Simulation summary

Task: estimate the LAK ΔSCF on r²SCAN geometries result for an O atom (of a hydroxyl; neighbours Ga at 1.88 Å (which has 4 O), Ga at 1.94 Å (5 O); H at 0.976 Å; 0.98 Å from the defect) at interstitial H (charge +1; as a hydroxyl; nearest metals Ga at 2.5 Å, Ga at 2.5 Å, Ga at 2.8 Å, Ga at 2.9 Å and Ga at 3.2 Å) in amorphous Ga2O3 (remark: a learned potential made the glass; includes a lasting rearrangement of the glass; without the cell's charged background, about 0.2 eV higher per unit of positive charge).
Answer: ΔE$_{B}$(O 1s) with respect to the pristine-film O average 1.82 eV

Task: estimate the r²SCAN with half a core hole result for an O atom (neighbours In at 2.00 Å (which has 5 O), In at 2.08 Å (6 O), In at 2.11 Å (5 O)) in In$_{2}$O$_{3}$ (amorphous) (quenched structure 7, no defects, broadening of 1 eV, energy axis shifted so the ZnO peak matches experiment) (remark: not checked against measurements; a learned potential made the glass).
Answer: O K-edge absorption intensity at the top of peak 1 of 3 (as a cross section) 0.80 Mb, σ$_{peak}$ (O K-edge, 2nd of 3 peaks) 1.09 Mb and oxygen K-edge X-ray absorption cross section at peak 3 of 3 0.78 Mb

Task: estimate the r²SCAN+rVV10 result for the band of the rock of CH3 bonded to C (mixed with the twist of CH2 bonded to C and Zn; the higher in wavenumber of 2 such; one mode per cell) at the reacting site after the step O-H* + ZnEt2 → O-ZnEt* + C2H6 on a-InGaZnO$_{4}$ terminated by OH at an areal density of 6.9 nm⁻² (lateral cell size 1.2 nm²) (remark: not checked against measurements; one small patch, and a learned potential made the glass; noisy force constants; the product may have lower forms).
Answer: out-of-plane IR intensity per cell 0.0 km/mol

Task: estimate the r²SCAN+rVV10 on r²SCAN geometries result for an extra Zr atom in hydrogenated amorphous silicon nitride (SiN:H) with 20% H (charge +3, Fermi level at mid-gap, mean over cells' lowest sites) (remark: not checked against measurements; the glass is a bond-switching model).
Answer: heat of solution relative to bulk Zr 2.04 eV and solution energy relative to a free Zr atom -3.92 eV

Task: estimate the r²SCAN+rVV10 result for adsorbed B$_{2}$H$_{6}$ on an unsupported WS$_{2}$ monolayer (not dissociated, surface concentration 0.72E14 cm-2) (remark: not checked against measurements).
Answer: binding energy to the surface (negative if bound) -0.21 eV

Q: What does RPBE//rev-vdW-DF2 give for HCOOH adsorbed on Rh(111) precovered with 1.9 (MeCp) per nm² (1.57 nm² cell) (remark: the same calculation in rev-vdW-DF2 missed its lab check on clean surfaces; an adsorbed state may be short-lived; the clean surface's cell may differ in width)?
A: The change in adsorbate binding energy from the clean surface (positive = weakened, negative = strengthened) is 0.27 eV.

Task: estimate the HSE06-D3(BJ)//r²SCAN+rVV10 result for the etch step (*Si)2(*SiCl)Si• + Cl2(g) → (*Si)2(*SiCl)SiCl + Cl(g) (the dangling bond taking Cl from Cl2) on Cl-terminated Si(100)-(2×1) (one Cl per dimer atom) (periodic slab with a lateral area of 1.18 nm²) (remark: not checked against measurements; a state is metallic, and so sensitive to the k-mesh; its electronic state is in doubt; the by-product is still bonded; without the halogen atom's spin-orbit coupling).
Answer: adsorbed product complex energy with respect to the isolated reactants -2.40 eV

Task: estimate the r²SCAN+rVV10 on rescaled rev-vdW-DF2 geometries result for inward diffusion of B at the Ni/Si-terminated NiSi(010) surface (axes b < a < c, 1.7 B atoms/nm², from its most stable site up to 2.15 Å deep to that 2.15 to 4.3 Å deep) (remark: not checked against measurements; a host atom moved far off its site; metastable, as a structure with a displaced host atom lies over 1 eV lower; the saddle leads to a state with a displaced host atom; not the effective barrier, as the route passes a lower minimum that would trap the atom).
Answer: E$_{TS}$ − E$_{IS}$ without zero-point energy 0.68 eV

Task: estimate the DFT-PBEsol result for the band of the antisymmetric Si-O stretch of O bonded to two Si (one mode per cell) at the reacting site before the step O-SiMe3* + ZrCl4 → O-ZrCl3* + SiMe3Cl (earlier: SiMe3(NMe2) binds at O-H and loses NMe2 as HNMe2) on SiO$_{2}$(101) (α-cristobalite, 4.9 single silanols/nm²) (lateral cell size 1.6 nm²) (remark: not checked against measurements).
Answer: out-of-plane IR intensity per cell 350 km/mol

Q: What does ωB97M-V/C-PCM//B3LYP-D4 give for the aqueous oxidation of the Si-Si bond of SiH(OH)2-SiH3 (a cluster model of silicon) by H2SO5 (3 further explicit waters, etchant at 1 mol/L, its parts already together, one-step oxidation) (remark: this method missed its lab check)?
A: The maximum Gibbs energy rise from the reactants or any minimum to a later transition state at 25 °C is 79.6 kJ mol⁻¹ and the log10(k$_{Eyring}$/s⁻¹) per bond at 25 °C with 1 mol/L pre-associated etchant is -1.1.

Task: estimate the RPBE result for the vacancy–O complex (V$_{Se}$–O$_{Se}$) in 2H-tungsten diselenide in P6$_{3}$/mmc (2H stacking, experimental cell dimensions, defect charge 0, trigonal C3v configuration).
Answer: interatomic distance d_O–W from the defect O, averaged over 3 adjacent W atoms 2.068 Å

Q: What does ωB97M-V/SMD//B3LYP-D4 with 12 explicit outer waters give for aqueous [Ce(H2P2O7)(H2O)7]⁺ (capped square antiprismatic, doublet, ligand bound by 2 phosphoryl O, protonated at phosphoryl O ×2; ligand, in any protonation state: pyrophosphate)?
A: The total intrinsic atomic orbital (IAO) charge on the outer waters is 0.36 e.

Task: estimate the TASK result for carbon substituting for oxygen together with added hydrogen near the amorphous HfO$_{2}$/amorphous InGa$_{3}$Zn$_{2}$O$_{8}$ interface (1.9 Å deep in a-InGa$_{3}$Zn$_{2}$O$_{8}$, measured from interface 1) (remark: one site in one model; a metastable level in HSE06; the glass itself may hold the carrier; the passivant doesn't stay bonded at the defect; includes a wider rearrangement of the stack; a lower state of another sort isn't counted; its depth differs with its charge; the same calculation in HSE06 missed its lab check).
Answer: E$_{t}$ − E$_{v}$ (+4/+3), a-InGa$_{3}$Zn$_{2}$O$_{8}$ 1.82 eV

Task: estimate the transition-state theory on rev-vdW-DF2//r²SCAN+rVV10 result for the etch step (*Ge)2(*GeH)Ge(CH3) + HCl(g) → (*Ge)2GeCl(CH3) + *GeH2 (HCl breaking the Ge-Ge dimer bond) on H-terminated Ge(100)-(2×1) (one H per dimer atom) (periodic slab with a lateral area of 1.28 nm²) (remark: r2SCAN+rVV10 missed its lab check on barriers).
Answer: log10 of the reaction rate per free site in s⁻¹ from the gas phase at 1 Torr and 25 °C -12.6, log10 of the reaction rate per free site in s⁻¹ from the gas phase at 1 Torr and 250 °C -5.8, log10 of the reaction rate per free site in s⁻¹ from the gas phase at 1 Torr and 600 °C -2.0, log10 of the elementary-step rate constant in s⁻¹ from the adsorbed state at T = 25 °C -6.2 and log10 of the elementary-step rate constant in s⁻¹ from the adsorbed state at T = 250 °C 1.6

Task: estimate the binary-encounter-Bethe (BEB) theory on G0W0 levels//ωB97X-D3(BJ) result for gaseous WHCl3 (name: trichlorohydridotungsten) (remark: not checked against measurements).
Answer: maximum total electron-impact ionization cross section 15.8 Å² and electron energy at the ionization cross section maximum 68 eV

Q: What does LAK with a full core hole on r²SCAN geometries give for an O atom (neighbours Ga at 2.02 Å (which has 4 O), In at 2.10 Å (5 O), Ga at 2.20 Å (5 O), In at 2.23 Å (5 O); 2.4 Å from the defect) at an O vacancy (charge 0; the missing O was bonded to 3 In and 1 Ga; nearest metals Ga at 1.8 Å, In at 2.0 Å, In at 2.0 Å, In at 2.8 Å and In at 3.6 Å) in amorphous oxide of In and Ga in the atomic ratio 1:2 (remark: such values missed their lab check; a learned potential made the glass)?
A: The ΔE$_{onset}$ (O K-edge XAS, relative to the same atom without the defect) is -0.45 eV and the shift in the center of gravity of the O K-edge absorption relative to the same atom without the defect is -0.35 eV.